DFT results

| formula | case | functional | remark | result |
|---|---|---|---|---|
| free pair of neutral nickel and niobium atoms | lowest-lying state found, central collision (b = 0), energy in the centre-of-mass frame | scalar-relativistic Hartree-Fock | not checked against measurements | closest-approach distance at 3000 eV 0.4217 Å |
| low-density amorphous InGaZnO4 (5.53 g/cm³) | O atom (bonded to 2 In and 2 Zn; to 2 In and 1 Zn without the defect; 3.68 Å from the defect) at interstitial H (charge -1; as a hydroxyl; nearest metals Ga at 2.3 Å, Zn at 2.4 Å, Zn at 2.7 Å, Ga at 2.8 Å and In at 2.9 Å) | r2SCAN | not checked against measurements; a learned potential made the glass; metals trap two of the electrons, and in HSE06 such forms are almost never as stable as charge +1; without the cell's charged background, about 0.2 eV higher per unit of positive charge; with the core hole its sign may differ | ΔE_B(O 1s, initial state) with respect to the pristine-film O average 0.34 eV; initial-state O 1s core-level shift (CLS) from the same atom's binding energy in the pristine structure 0.75 eV |